Calculated properties

LAK on r²SCAN geometries gives Si3Ge (P-4m2) with Sb on 12.5% of the Ge sites (1.5×10²¹ cm⁻³) (ordered alloy, periodic array of neutral dopants, at the undoped r2SCAN lattice, no spin-orbit coupling) (remark: not checked against measurements) a Fermi energy referenced to the CBM (RBA, dopant-free host, same electron density) of 0.499 eV and a DOS(E$_{F}$) of the pristine host under equivalent rigid-band electron doping of 7.3e+21 per eV per cm³.
TASK on r²SCAN geometries predicts that InGaZnO$_{4}$ (R3m) with [Ti_Ga] = 4.9×10²⁰ cm⁻³ (4% of all Ga sites) (crystal with Ga and Zn in separate layers, periodic array of neutral dopants, at the undoped r2SCAN lattice, no spin-orbit coupling) (remark: not checked against measurements) has a Fermi level relative to the conduction band minimum of 0.703 eV.
LAK on r²SCAN geometries predicts that 4H-SiC (space group P6₃mc) with 0.781% of the C atoms replaced by As (3.8×10²⁰ cm⁻³) (periodic array of neutral dopants, site beside 4 Si (hexagonal), at the undoped r2SCAN lattice, site symmetry 3m, no spin-orbit coupling) (remark: not checked against measurements; another form is close in energy, and other methods may prefer it) has a Fermi energy referenced to the CBM (RBA, dopant-free host, same electron density) of 0.207 eV and a DOS(E$_{F}$) of the pristine host under equivalent rigid-band electron doping of 4e+21 per eV per cm³.
LAK on r²SCAN geometries predicts that the F-43m InAs host with selenium incorporated at 1.56% of the arsenic lattice positions (2.8×10²⁰ cm⁻³) (periodic array of neutral dopants, at the undoped r2SCAN+rVV10 lattice, no spin-orbit coupling) (remark: not checked against measurements; the sampled k-points may miss some valleys) has a Fermi level relative to the conduction band minimum of 1.075 eV.
r²SCAN predicts that 3C-SiC (F-43m) with Bi on 0.926% of the Si sites (4.5×10²⁰ cm⁻³) (periodic array of neutral dopants, at the undoped r2SCAN lattice, no spin-orbit coupling) (remark: not checked against measurements) has a Fermi energy referenced to the CBM (RBA, dopant-free host, same electron density) of 0.305 eV and a DOS(E$_{F}$) of the pristine host under equivalent rigid-band electron doping of 2.3e+21 per eV per cm³.
LAK on r²SCAN geometries predicts that ZnO (P63mc) with Sc on 2.78% of the Zn sites (1.2×10²¹ cm⁻³) (periodic array of neutral dopants, at the undoped r2SCAN lattice, no spin-orbit coupling) (remark: not checked against measurements) has an E$_{F}$ relative to the CB edge (undoped host, equal number of excess electrons, jellium countercharge) of 1.185 eV.
HSE06 on r²SCAN geometries gives hafnium-doped R3m InGaZnO$_{4}$ with a dopant concentration of 3.1×10²¹ cm⁻³ (25% of the indium sites) (crystal with Ga and Zn in separate layers, periodic array of neutral dopants, at the undoped r2SCAN lattice, no spin-orbit coupling) (remark: not checked against measurements) a Fermi level relative to the conduction band minimum of 1.962 eV.
TASK on r²SCAN geometries gives β-Ga$_{2}$O$_{3}$:Zr (C2/m) with [Zr] = 1.6×10²¹ cm⁻³ (4.17% of the Ga sites) (periodic array of neutral dopants, site beside 6 O, at the undoped r2SCAN lattice, site symmetry m, no spin-orbit coupling) (remark: not checked against measurements) a Fermi energy referenced to the CBM (RBA, dopant-free host, same electron density) of 1.279 eV and a DOS(E$_{F}$) of the pristine host under equivalent rigid-band electron doping of 2.4e+21 per eV per cm³.
r²SCAN gives zinc-blende SiC (3C, F-43m) with 3.7% P substitution on the C sublattice (1.8×10²¹ dopants/cm³) (periodic array of neutral dopants, at the undoped r2SCAN lattice, no spin-orbit coupling) (remark: not checked against measurements) a Fermi energy referenced to the CBM (RBA, dopant-free host, same electron density) of 0.711 eV and a DOS(E$_{F}$) of the pristine host under equivalent rigid-band electron doping of 4.3e+21 per eV per cm³.
LAK on r²SCAN geometries gives ZnO (P63mc) with Ti on 6.25% of the Zn sites (2.6×10²¹ cm⁻³) (periodic array of neutral dopants, at the undoped r2SCAN lattice, no spin-orbit coupling) (remark: not checked against measurements; dopant states pin the Fermi level, so the carrier count is an estimate) a Fermi energy referenced to the CBM (RBA, dopant-free host, same electron density) of 1.628 eV and a DOS(E$_{F}$) of the pristine host under equivalent rigid-band electron doping of 3e+21 per eV per cm³.
LAK on r²SCAN geometries predicts that SiGe (space group F-43m) doped with P to 1.5×10²¹ cm⁻³ (6.25% substitution of Si) (ordered alloy, periodic array of neutral dopants, at the undoped r2SCAN lattice, no spin-orbit coupling) (remark: not checked against measurements; the sampled k-points may miss some valleys) has a Fermi level relative to the conduction band minimum of 0.323 eV.
LAK on r²SCAN geometries gives GaAs (space group F-43m) doped with Te to 1.4×10²¹ cm⁻³ (6.25% substitution of As) (periodic array of neutral dopants, at the undoped r2SCAN lattice, no spin-orbit coupling) (remark: not checked against measurements; the sampled k-points may miss some valleys) an E$_{F}$ relative to the CB edge (undoped host, equal number of excess electrons, jellium countercharge) of 0.697 eV.
HSE06 on r²SCAN geometries predicts that zinc-blende SiC (3C, F-43m) with 3.12% As substitution on the Si sublattice (1.5×10²¹ dopants/cm³) (periodic array of neutral dopants, at the undoped r2SCAN lattice, no spin-orbit coupling) (remark: not checked against measurements) has an E$_{F}$ relative to the CB edge (undoped host, equal number of excess electrons, jellium countercharge) of 0.668 eV.
r²SCAN gives InGaZnO4 (R3m) with Zr on 6.25% of the In sites (7.7×10²⁰ cm⁻³) (crystal with Ga and Zn in separate layers, periodic array of neutral dopants, at the undoped r2SCAN lattice, no spin-orbit coupling) (remark: not checked against measurements) a Fermi level relative to the conduction band minimum of 0.976 eV.
LAK on r²SCAN geometries gives GaN (P63mc) with Si on 2.78% of the Ga sites (1.2×10²¹ cm⁻³) (periodic array of neutral dopants, at the undoped r2SCAN lattice, no spin-orbit coupling) (remark: not checked against measurements) a Fermi level relative to the conduction band minimum of 1.285 eV.
LAK on r²SCAN geometries predicts that In$_{2}$O$_{3}$ (cubic, Ia-3) with a substitutional Sn content of 9.5×10²⁰/cm³ (3.12% of In lattice sites) (periodic array of neutral dopants, site beside 6 O, at the undoped r2SCAN lattice, site symmetry -3, no spin-orbit coupling) (remark: not checked against measurements; another form is close in energy, and other methods may prefer it) has an E$_{F}$ relative to the CB edge (undoped host, equal number of excess electrons, jellium countercharge) of 1.174 eV.
LAK on r²SCAN geometries gives the F-43m GaAs host with silicon incorporated at 3.12% of the gallium lattice positions (6.9×10²⁰ cm⁻³) (periodic array of neutral dopants, at the undoped r2SCAN lattice, no spin-orbit coupling) (remark: not checked against measurements; the sampled k-points may miss some valleys) a Fermi level relative to the conduction band minimum of 0.583 eV.
HSE06 on r²SCAN geometries predicts that zinc-blende SiC (3C, F-43m) with 3.7% Te substitution on the C sublattice (1.8×10²¹ dopants/cm³) (periodic array of neutral dopants, at the undoped r2SCAN lattice, no spin-orbit coupling) (remark: not checked against measurements) has a Fermi energy referenced to the CBM (RBA, dopant-free host, same electron density) of 1.082 eV and a DOS(E$_{F}$) of the pristine host under equivalent rigid-band electron doping of 5.9e+21 per eV per cm³.
LAK on r²SCAN geometries predicts that zinc-blende SiC (3C, F-43m) with 6.25% P substitution on the Si sublattice (3.0×10²¹ dopants/cm³) (periodic array of neutral dopants, at the undoped r2SCAN lattice, no spin-orbit coupling) (remark: not checked against measurements) has a Fermi energy referenced to the CBM (RBA, dopant-free host, same electron density) of 0.940 eV and a DOS(E$_{F}$) of the pristine host under equivalent rigid-band electron doping of 5.6e+21 per eV per cm³.
LAK on r²SCAN geometries predicts that Ta-doped SnO$_{2}$ (P42/mnm, 2.08% of Sn sites substituted, 5.7×10²⁰ cm⁻³) (periodic array of neutral dopants, at the undoped r2SCAN lattice, no spin-orbit coupling) (remark: not checked against measurements) has a Fermi level relative to the conduction band minimum of 0.843 eV.
HSE06 on r²SCAN geometries gives GaN:Si (P6_3mc, N_Si = 9.2×10²⁰ cm⁻³, substitutional on 2.08% of the Ga sublattice) (periodic array of neutral dopants, at the undoped r2SCAN lattice, no spin-orbit coupling) (remark: not checked against measurements) an E$_{F}$ relative to the CB edge (undoped host, equal number of excess electrons, jellium countercharge) of 1.187 eV.
LAK on r²SCAN geometries predicts that 3C-SiC (F-43m) with N on 6.25% of the C sites (3.0×10²¹ cm⁻³) (periodic array of neutral dopants, at the undoped r2SCAN lattice, no spin-orbit coupling) (remark: not checked against measurements) has a Fermi energy referenced to the CBM (RBA, dopant-free host, same electron density) of 0.940 eV and a DOS(E$_{F}$) of the pristine host under equivalent rigid-band electron doping of 5.6e+21 per eV per cm³.
TASK on r²SCAN geometries predicts that ZnO (P63mc) with Zr on 6.25% of the Zn sites (2.6×10²¹ cm⁻³) (periodic array of neutral dopants, at the undoped r2SCAN lattice, no spin-orbit coupling) (remark: not checked against measurements) has a Fermi level relative to the conduction band minimum of 2.276 eV.
r²SCAN predicts that β-Ga2O3 (C2/m) with Ge on 4.17% of the Ga sites (1.6×10²¹ cm⁻³) (periodic array of neutral dopants, site beside 4 O, at the undoped r2SCAN lattice, site symmetry m, no spin-orbit coupling) (remark: not checked against measurements; another form is close in energy, and other methods may prefer it) has an E$_{F}$ relative to the CB edge (undoped host, equal number of excess electrons, jellium countercharge) of 1.364 eV.
TASK on r²SCAN geometries gives Si$_{3}$Ge (P-4m2) with a substitutional As concentration of 3.8×10²⁰/cm³ (3.12% of Ge lattice sites) (ordered alloy, periodic array of neutral dopants, at the undoped r2SCAN lattice, no spin-orbit coupling) (remark: not checked against measurements; the sampled k-points may miss some valleys) a Fermi level relative to the conduction band minimum of 0.355 eV.
TASK on r²SCAN geometries predicts that Fd-3m Ge_(1−x)Sb_x with x = 0.781% (3.4×10²⁰ substitutional Sb atoms per cm³) (periodic array of neutral dopants, at the undoped r2SCAN lattice, no spin-orbit coupling, conduction band edge taken at L) (remark: not checked against measurements) has a Fermi energy referenced to the CBM (RBA, dopant-free host, same electron density) of 0.275 eV and a DOS(E$_{F}$) of the pristine host under equivalent rigid-band electron doping of 2e+21 per eV per cm³.
r²SCAN predicts that bulk ZnO (P63mc) in which iodine occupies 2.78% of the oxygen positions (impurity density 1.2×10²¹ cm⁻³) (periodic array of neutral dopants, at the undoped r2SCAN lattice, no spin-orbit coupling) (remark: not checked against measurements) has a Fermi energy referenced to the CBM (RBA, dopant-free host, same electron density) of 1.216 eV and a DOS(E$_{F}$) of the pristine host under equivalent rigid-band electron doping of 2e+21 per eV per cm³.
LAK on r²SCAN geometries gives SiGe (space group F-43m) doped with Sb to 1.5×10²¹ cm⁻³ (6.25% substitution of Si) (ordered alloy, periodic array of neutral dopants, at the undoped r2SCAN lattice, no spin-orbit coupling) (remark: not checked against measurements; the sampled k-points may miss some valleys) a Fermi level relative to the conduction band minimum of 0.342 eV.
LAK on r²SCAN geometries gives ZnO (P63mc) with Ti on 2.78% of the Zn sites (1.2×10²¹ cm⁻³) (periodic array of neutral dopants, at the undoped r2SCAN lattice, no spin-orbit coupling) (remark: not checked against measurements) an E$_{F}$ relative to the CB edge (undoped host, equal number of excess electrons, jellium countercharge) of 1.653 eV.
TASK on r²SCAN geometries gives 4H-SiC (space group P6₃mc) with 0.781% of the Si atoms replaced by As (3.8×10²⁰ cm⁻³) (periodic array of neutral dopants, site beside 4 C (quasi-cubic), at the undoped r2SCAN lattice, site symmetry 3m, no spin-orbit coupling) (remark: not checked against measurements; another form is close in energy, and other methods may prefer it; the Fermi level is uncertain) a Fermi level relative to the conduction band minimum of 0.240 eV.
r²SCAN gives W-doped β-Ga$_{2}$O$_{3}$ (C2/m, 1.67% of Ga sites substituted, 6.3×10²⁰ cm⁻³) (periodic array of neutral dopants, site beside 6 O, at the undoped r2SCAN lattice, site symmetry m, no spin-orbit coupling) (remark: not checked against measurements; dopant states pin the Fermi level, so the carrier count is an estimate) a Fermi level relative to the conduction band minimum of 0.364 eV.
HSE06 on r²SCAN geometries predicts that InP (F-43m) with S on 3.12% of the P sites (6.1×10²⁰ cm⁻³) (periodic array of neutral dopants, at the undoped r2SCAN+rVV10 lattice, no spin-orbit coupling) (remark: not checked against measurements) has a Fermi energy referenced to the CBM (RBA, dopant-free host, same electron density) of 0.979 eV and a DOS(E$_{F}$) of the pristine host under equivalent rigid-band electron doping of 3.7e+21 per eV per cm³.